Simulation summary

r2SCAN gives GaCaP in Pnma a mean Bader charge (Ca) of 1.44 e, a mean Bader charge (Ga) of 0.12 e and a mean Bader charge (P) of -1.56 e.